Calculated properties

Formula, Symmetry, System, Method, Remark, Result
Ca2BiF, P4/nmm, "(001) surface, 8.8 Å film", PBEsol, -, computed minimum direct band gap 0.599 eV
(010) PbHfCa2O6 surface, P2_1/c, 11.6 Å thick layer, r2SCAN+rVV10, -, ionization potential (IP) 6.48 eV
IrAsSe, P2_13, -, PBEsol, -, formation energy per atom -0.55 eV/atom
(11-20) NiPtHf2Si2 surface, R3m, 4.2 Å thick layer, HSE12s, -, computed energy band gap 0.36 eV
Ga4Rh2IrLa2Mg, I2_12_12_1, -, OFR2, doubtful: it includes the strain energy of another functional's geometry, formation energy per atom -0.69 eV/atom
NbTa2HfC4, R3m, "Pb incorporated on the Hf sublattice (PbHf), on 1 of 4 sublattice sites", HSE03, -, density of states within about 0.4 eV of the Fermi energy 0.277 states/eV per atom
PtIr3Eu2, R-3m, -, PBEsol, -, density of states within about 0.4 eV of the Fermi energy 2.497 states/eV per atom; DOS spin polarization near EF 77.77 %; largest atomic spin magnetic moment 6.420 μB; mixing energy relative to EuPt2 and EuIr2 in the Fd-3m structure 4.984 meV per atom
Cr4MoHf, F-43m, "neutral Hf-site vacancy (VHf), 24-atom supercell", PBEsol, -, density of states within about 0.4 eV of the Fermi energy 0.844 states/eV per atom
PbS2, -, "(010) film, about 10 Å thick, with Mn for the outermost Pb", r2SCAN, -, largest atomic spin magnetic moment 4.488 μB
Sc5Te8, C2/m, -, MS1, -, density of states within about 0.4 eV of the Fermi energy 0.286 states/eV per atom
Cu3Pd5AgY9, Cm, pair in the far arrangement, PBEsol, doubtful: the reference from which the result counts may be unsound, pair interaction energy E_int (negative values indicate attraction) 0.030 eV
V3W3Ge2, R32, -, PET-OMat-S (machine-learned potential), -, K0 216 GPa
Al3Ga4ScN8, Cm, "neutral Al-site vacancy (VAl) (site 1 of 3), 32-atom supercell", r2SCAN, "doubtful: the cell, or its vacuum, may be too small for this result", net magnetic moment of the simulation cell (spin only) 1 μB; largest atomic spin magnetic moment 0.316 μB
Al6Ag6Ca, C2/m, "In incorporated on the Ag sublattice (InAg) (site 3 of 3), on 1 of 12 sublattice sites", HSE06, doubtful, energy of substitution 0.67 eV
RuRh2Pt, I4/mmm, -, HSE06, -, density of states within about 0.2 eV of the Fermi energy 0.853 states/eV per atom; ⟨vF⟩ 5.888 10⁵ m/s
PtSnSSe3, Cm, -, rev-vdW-DF2, -, density of states within about 0.2 eV of the Fermi energy 0.062 states/eV per atom